Calculated properties

## francium oxide (R-3m)
r²SCAN+rVV10 results
average Bader volume of Fr: 42.9 Å^3
average Bader volume of O: 17.9 Å^3

## Cs2CaIBr3 (Immm)
r²SCAN+rVV10 results
average Bader volume of Cs: 42.0 Å^3
average Bader volume of Ca: 13.3 Å^3
average Bader volume of I: 48.9 Å^3
average Bader volume of Br: 46.1 Å^3

## IrCuZn2 (Pmmn)
DFT (r2SCAN) results
average Bader volume of Ir: 19.2 Å^3
average Bader volume of Cu: 11.4 Å^3
average Bader volume of Zn: 10.9 Å^3

## CaRh2In3 (Cmcm)
DFT (r2SCAN) results
average Bader volume of Ca: 14.9 Å^3
average Bader volume of Rh: 22.2 Å^3
average Bader volume of In: 22.5 Å^3

## CaY3Ga2 (Pmc21)
DFT (r2SCAN) results
average Bader volume of Ca: 15.8 Å^3
average Bader volume of Y: 20.1 Å^3
average Bader volume of Ga: 40.1 Å^3

## EuNi2SiP (I4mm)
DFT (r2SCAN) results
average Bader volume of Eu: 16.8 Å^3
average Bader volume of Ni: 12.8 Å^3
average Bader volume of Si: 14.7 Å^3
average Bader volume of P: 17.9 Å^3

## C6H8AgN3O2 (P21)
r²SCAN+rVV10 results
average Bader volume of Ag: 24.7 Å^3
average Bader volume of C: 7.8 Å^3
average Bader volume of O: 16.9 Å^3
average Bader volume of N: 13.1 Å^3
average Bader volume of H: 4.7 Å^3

## SrFeGa3 (Pm-3m)
DFT (r2SCAN) results
average Bader volume of Sr: 19.4 Å^3
average Bader volume of Fe: 14.6 Å^3
average Bader volume of Ga: 22.3 Å^3

## K3YBi2Te6 (C2/m)
r²SCAN+rVV10 results
average Bader volume of K: 22.6 Å^3
average Bader volume of Y: 16.8 Å^3
average Bader volume of Bi: 26.4 Å^3
average Bader volume of Te: 49.0 Å^3

## MgAu5In4 (P1)
DFT (r2SCAN) results
average Bader volume of Mg: 7.0 Å^3
average Bader volume of Au: 25.5 Å^3
average Bader volume of In: 19.3 Å^3

## YRhSi2 (Cmcm)
DFT (r2SCAN) results
average Bader volume of Y: 15.2 Å^3
average Bader volume of Rh: 21.6 Å^3
average Bader volume of Si: 16.9 Å^3

## Li4HfS4 (C2/m)
DFT (r2SCAN) results
average Bader volume of Li: 3.7 Å^3
average Bader volume of Hf: 12.2 Å^3
average Bader volume of S: 34.2 Å^3

## Rb2La2PuO6 (C2/m)
r²SCAN+U results
average Bader volume of Rb: 27.1 Å^3
average Bader volume of La: 19.9 Å^3
average Bader volume of Pu: 17.1 Å^3
average Bader volume of O: 17.9 Å^3

## Mg3PdAl3Sn2 (P-62m)
DFT (r2SCAN) results
average Bader volume of Mg: 6.9 Å^3
average Bader volume of Pd: 36.6 Å^3
average Bader volume of Al: 12.6 Å^3
average Bader volume of Sn: 42.2 Å^3

## Y4IrIn3 (P4/mmm)
DFT (r2SCAN) results
average Bader volume of Y: 17.3 Å^3
average Bader volume of Ir: 29.2 Å^3
average Bader volume of In: 33.7 Å^3

## Rb3CeSb2Te6 (C2/m)
r²SCAN+rVV10 results
average Bader volume of Rb: 30.3 Å^3
average Bader volume of Ce: 23.3 Å^3
average Bader volume of Sb: 25.6 Å^3
average Bader volume of Te: 48.3 Å^3

## Na3Y(BO3)2 (P21/c)
DFT (r2SCAN) results
average Bader volume of Na: 8.7 Å^3
average Bader volume of Y: 12.0 Å^3
average Bader volume of B: 1.7 Å^3
average Bader volume of O: 17.2 Å^3

## Y3Ag3SbS8 (R-3m)
DFT (r2SCAN) results
average Bader volume of Ag: 19.0 Å^3
average Bader volume of Y: 14.5 Å^3
average Bader volume of Sb: 17.0 Å^3
average Bader volume of S: 27.6 Å^3

## BaMg6Bi4 (I4/mmm)
r²SCAN+rVV10 results
average Bader volume of Ba: 31.5 Å^3
average Bader volume of Mg: 9.5 Å^3
average Bader volume of Bi: 60.1 Å^3

## MnCu2Zn8 (P-1)
DFT (r2SCAN) results
average Bader volume of Mn: 12.6 Å^3
average Bader volume of Cu: 13.5 Å^3
average Bader volume of Zn: 13.5 Å^3

## SrRhGa11 (C2/m)
DFT (r2SCAN) results
average Bader volume of Sr: 19.7 Å^3
average Bader volume of Rh: 19.1 Å^3
average Bader volume of Ga: 18.3 Å^3

## Y4Mg5Sn6 (Cmc21)
DFT (r2SCAN) results
average Bader volume of Y: 18.6 Å^3
average Bader volume of Mg: 7.6 Å^3
average Bader volume of Sn: 47.0 Å^3

## Sr6BiSb2P (P21/c)
r²SCAN+rVV10 results
average Bader volume of Sr: 23.9 Å^3
average Bader volume of Bi: 63.6 Å^3
average Bader volume of Sb: 68.2 Å^3
average Bader volume of P: 47.0 Å^3

## PdAu2Zn2 (R-3m)
DFT (r2SCAN) results
average Bader volume of Pd: 16.5 Å^3
average Bader volume of Au: 19.1 Å^3
average Bader volume of Zn: 11.3 Å^3

## Ge2AsTe6 (C2/c)
r²SCAN+rVV10 results
average Bader volume of Ge: 18.6 Å^3
average Bader volume of As: 21.0 Å^3
average Bader volume of Te: 32.9 Å^3

## Ag2MgFeF7 weberite
r²SCAN+U results
average Bader volume of Ag: 19.5 Å^3
average Bader volume of Mg: 4.4 Å^3
average Bader volume of Fe: 7.2 Å^3
average Bader volume of F: 13.5 Å^3

## La3CoSn7 (Amm2)
DFT (r2SCAN) results
average Bader volume of La: 23.8 Å^3
average Bader volume of Co: 16.2 Å^3
average Bader volume of Sn: 29.5 Å^3

## Sr4AgIn3 (P4/mmm)
DFT (r2SCAN) results
average Bader volume of Sr: 21.9 Å^3
average Bader volume of Ag: 39.8 Å^3
average Bader volume of In: 44.3 Å^3

## H3PO4 (P21/c)
r²SCAN+rVV10 results
average Bader volume of H: 1.4 Å^3
average Bader volume of P: 2.8 Å^3
average Bader volume of O: 17.1 Å^3

## Li2PuPN (I4/mcm)
DFT (r2SCAN) results
average Bader volume of Li: 3.4 Å^3
average Bader volume of Pu: 19.1 Å^3
average Bader volume of P: 31.2 Å^3
average Bader volume of N: 17.4 Å^3

## Cs3Tl3CaCl8 (R-3m)
r²SCAN+rVV10 results
average Bader volume of Cs: 38.2 Å^3
average Bader volume of Tl: 33.1 Å^3
average Bader volume of Ca: 13.3 Å^3
average Bader volume of Cl: 35.0 Å^3

## Ca6AuZn5 (Cmmm)
DFT (r2SCAN) results
average Bader volume of Ca: 15.1 Å^3
average Bader volume of Au: 37.6 Å^3
average Bader volume of Zn: 32.4 Å^3